Calculated properties

* the reaction SiHCl2* → SiHCl* + Cl* on Rh(111): r2SCAN+rVV10//rev-vdW-DF2 (remark: not checked against measurements; the slab's lower magnetic state isn't used) reaction energy (each species adsorbed separately) -0.75 eV
* an O vacancy near the interface of SiO2 on Si(001), 1.3 Å into the amorphous SiO2 from interface 1, total charge +1, reaction: Si-H-Si → Si-Si + H on a nearby anion: hybrid DFT (HSE06) (remark: one path at one site in one model; the products have a lower arrangement; not checked against measurements) reverse barrier 1.54 eV, reaction energy (final less initial state) 0.73 eV
* zinc-blende SiGe, substitutional nitrogen on the silicon site (N_Si), atomically ordered alloy, net magnetization 0 μB/cell (q = +1), 1 μB/cell (q = 0): hybrid DFT (HSE06) mass-weighted displacement ΔQ between the charge states (+1/0) 0.68 amu^½ Å, largest displacement of an atom between the charge states (+1/0) 0.02 Å
* a free-standing (110) film of 7 cation layers cut from tetragonal (P42/nmc) ZrO2, indexed on a 3.6 × 3.6 × 5.2 Å cell, bare: HSE06 on r2SCAN+rVV10 geometries (remark: not checked against measurements; it may have no barrier to the lower form; only metastable; the k-mesh can miss a band edge) ionisation energy (mean of both faces) 8.16 eV, electron affinity (mean of both faces) 3.42 eV, calculated band gap (counting any surface states) 4.73 eV
* formation of [MnF(H2O)5]⁺ from [Mn(H2O)6]²⁺ and F⁻ in water with loss of H2O: ωB97M-V/SMD//B3LYP-D4 with no outer waters (remark: this method missed its lab check; the method's mean absolute error on like measurements is 8.1 log units) log10 of the binding constant at 25 °C 14.3, standard Gibbs energy of reaction at 25 °C -81.6 kJ/mol
* the reaction Ru(C6H6)(chd)* → Ru(chd)* + C6H6* on Ru(0001), chd: 1,3-cyclohexadiene: RPBE//rev-vdW-DF2 (remark: this method puts whole depositions too far uphill) reaction energy (each species adsorbed separately) -1.95 eV
* an isolated pair of neutral Sb and Re atoms, lowest electronic state found, relative to the separate atoms: scalar-relativistic MP2 (remark: not checked against measurements; lacks spin-orbit coupling, which matters here; less sure, as one determinant describes the pair poorly) interaction energy (2.4 Å apart) -0.957 eV
* nickel monoaluminide (NiAl) in #221, random substitution of aluminum by nickel, Al-site fraction 6%, overall site fraction 2.8/100: r2SCAN on PBEsol geometries rough share of the projected density of states at the Fermi level (on Ni) 93 %, rough share of the projected density of states at the Fermi level (on Al) 7 %
* near-interface O vacancy in Al2O3/Al0.25Ga0.75N(0001), 2.7 Å from the Ga-face Al0.25Ga0.75N (0001) interface (interface 1) into the amorphous Al2O3, bonded to 4 Al, EF at the Al0.25Ga0.75N VBM, O2-molecule reservoir: DFT (r2SCAN) (remark: one site in one model; not converged with the cell's size; a lower structure may be missing; not checked against measurements) formation energy (charge +2) 0.20 eV
* wurtzite-structure GaN containing 33.3 at.% calcium and 16.7 at.% tantalum relative to total cations, unstressed, disorder represented by a single Ga24Ca16Ta8N48 quasirandom cell: DFT (r2SCAN) (remark: not checked against measurements) longitudinal sound speed along c at open circuit 4.41 km/s
* the gas-phase reaction SbH2(OEt) → SbH2 + OEt: a collision-limit estimate on ωB97M-V//PBE0-D3(BJ) (remark: not checked against measurements) log10 of an upper bound on the high-pressure rate constant in s⁻¹ (200 °C) -10.0, log10 of an upper bound on the high-pressure rate constant in s⁻¹ (300 °C) -4.9, log10 of an upper bound on the high-pressure rate constant in s⁻¹ (400 °C) -1.4
* 4H-SiC(0001) surface with each outermost Si atom capped by a single H, reaction Si-H* + MoOCl4 → Si-(MoOCl4·H)*, 0.98 nm² surface unit cell: r2SCAN+rVV10 (remark: not checked against measurements; on the hexagonally stacked one of this polytype's two terraces) reaction energy (from the separated reactants to the adsorbed products) -0.38 eV
* alpha-quartz SiO2 in P3221, Cr on Si's site, charge -2, spin 2, about C2 symmetry, nucleus: O with 1 Si at 1.55 Å and 1 Cr at 1.97 Å, 1.97 Å from the atom with the most spin, mean of 2 alike: hybrid DFT (HSE06) principal ¹⁷O hyperfine value (smallest in size) 0.72 MHz, principal ¹⁷O hyperfine value (middle in size) -0.79 MHz, principal ¹⁷O hyperfine value (largest in size) -2.63 MHz, core-polarization part of the isotropic ¹⁷O hyperfine coupling 0.82 MHz
* AlI* → Al* + I* on Cu(111): optB88-vdW//rev-vdW-DF2 (remark: this method puts whole depositions too far uphill) reaction energy (each species adsorbed separately) 0.26 eV
* amorphous Si3N4, reaction Si-N + HF → Si-F + H-N of one molecule with one Si-N bond, at one 1.74 Å bond picked as typical, with the attacked Si bonded to 4 N, and the leaving N to 3 Si at angles of 109° and 130° to the bond: r2SCAN+rVV10 (remark: a learned potential made the glass; the molecule splits at another bond first; the attacked bond doesn't fully break) zero-point correction to the reaction energy (from the free gas and the empty glass) 0.15 eV
* amorphous HfO2 with 6.7 OH per nm², N atom (in C8H25N4Zr; bonded to H, 2 C and Zr; donating an H bond to O) of reacted Zr(NMe2)4 (turned into C8H25N4Zr (with H from the slab, on Hf and O)), coverage 0.84 per nm²: r2SCAN ΔSCF on r2SCAN+rVV10 geometries (remark: its lab check passed, but had no case like this; one small patch, and a learned potential made the glass; other products may be lower) core-level N 1s binding energy (from the vacuum level of the adsorbate-free surface, calibrated to one measured line) 404.27 eV
* clean Ir(111) surface, C atom (in C14H17Ru; bonded to H and 2 C, and to Ir of the surface; one of 2 alike) of reacted Ru(EtCp)2 (split into C14H17Ru (on Ir) and H (on Ir)), adsorbed at a surface density of 0.98 × 10¹⁴ per cm²: PBEsol ΔSCF on r2SCAN+rVV10 geometries (remark: its lab check passed, but had no case like this; other products may be lower) core-level C 1s binding energy (from the Fermi level, calibrated to one measured line) 284.24 eV
* Si-site As at the commensurate tetragonal WSi2(110)/TiN(111) heterointerface, Ti-terminated on the TiN side, A = 0.71 nm² per solute, coincidence lattice of 4:9 surface meshes, azimuthal rotation 0.2°, TiN strained by 1.2% and 0.4%: RPBE (remark: the same calculation in r2SCAN missed its lab check; an idealized interface, with no sites tried inside the TiN; the conductor would break within itself first) Rice-Wang change in the work of separation per solute atom (negative if embrittling) (solute on the WSi2 fracture surface) -0.76 eV
* the reaction MoI4(g) + 2 CH3OH(g) → Mo(s) + 2 HCHO(g) + 4 HI(g): ωB97M(2) with measured sublimation enthalpies (remark: the same calculation in ωB97M-V missed its lab check) reaction enthalpy at 298 K 2.34 eV
* c-silicon, substitutional germanium adjacent to nitrogen at an interstitial site (Ge_Si–N_i), charge 0, spin 1/2, about Cs symmetry, nucleus: Si with 1 N at 1.77 Å and 4 Si at 2.33 to 2.66 Å, 2.66 Å from the atom with the most spin: r2SCAN on HSE06 geometries net spin on the atom (in its Voronoi cell) 0.022 electrons
* a shorted capacitor of polar (Pca21) Hf0.5Zr0.5O2 (111) between Cu(111) electrodes, 6 cation planes thick, ordered alloy, fcc Cu strained to fit the film, abrupt single-domain model, polarization counted from cubic fluorite: r2SCAN+rVV10 (remark: not checked against measurements; the electrode is strained by up to 5.7%) out-of-plane electric field in the film (negative if it opposes the polarization) -0.8 MV/cm
* gas-phase reaction GeMe3(NCO) → GeMe3 + NCO: a collision-limit estimate on ωB97M(2)//PBE0-D3(BJ) (remark: not checked against measurements) log10 of an upper bound on the high-pressure rate constant in s⁻¹ (200 °C) -31.6, log10 of an upper bound on the high-pressure rate constant in s⁻¹ (300 °C) -22.9, log10 of an upper bound on the high-pressure rate constant in s⁻¹ (400 °C) -16.8
* polar o-phase (Pca21) HfO2 containing uncompensated O vacancies at a site concentration of 1.56%, fully relaxed Hf32O63 supercell, single-domain, x_1 along the long axis and x_3 along P, with P referenced to fluorite: DFT (PBEsol) (remark: not checked against measurements) elastic constant C44 91 GPa, elastic constant C55 93 GPa, elastic constant C66 134 GPa
* clean silicon (001) 2×1 surface under an equibiaxial in-plane strain of +3.0%, reaction Sn (second layer) + Si (top layer) → Sn (top layer) + Si (second layer) (direct exchange between the top two layers; the two bonded atoms swap places directly, with no adatom or vacancy to help), surface cell area 2.51 nm²: HSE06-D3(BJ)//r2SCAN+rVV10 (remark: not checked against measurements) reaction energy -0.38 eV, reaction energy (to the product, at the best site found) -0.51 eV